With TASK, we obtain for NaTbO2 (sodium terbium oxide) (space group R-3m) a magnetic moment per atom of 1.50 Bohr magnetons per atom.
Calculations on C6Cl6 (space group P21/c) with r²SCAN+D3(BJ)-ATM yield a calculated bandgap of 3.45 eV.
With DFT (r2SCAN), we obtain for BaPdSi (space group P213) an electronic density of states near the Fermi level (within about 0.4 eV) of 0.310 states/eV per atom.
With DFT (PBEsol), we obtain for Ni2GaS3 (nickel gallium sulfide) (space group Cc) a cell volume per atom of 16.6 A^3/atom.
Calculations on MgScRhPt (space group F-43m) with OFR2 yield a formation enthalpy of -0.94 eV atom⁻¹.
Calculations on Y2ZnSnO6 (yttrium zinc tin oxide) (space group C2/m) with DFT (r2SCAN) yield a directionally averaged hole effective mass (harmonic mean) of 0.976 m_e.
Calculations on delafossite ScAgO2 (space group R-3m) with SevenNet-l3i5 (machine-learned potential) yield a shear modulus (VRH average) of 32.70 GPa, an E_Hill of 90.17 GPa, an elastic constant C11 of 184.9 GPa, an elastic constant C12 of 70.13 GPa, an elastic constant C13 of 81.56 GPa and an elastic constant C33 of 310.8 GPa.
Calculations on CoNiGa2 (space group P4/mmm) (P4/mmm order with 11% unlike pairs) with vdW-DF yield a magnetic moment per atom of 0.03 Bohr magnetons per atom.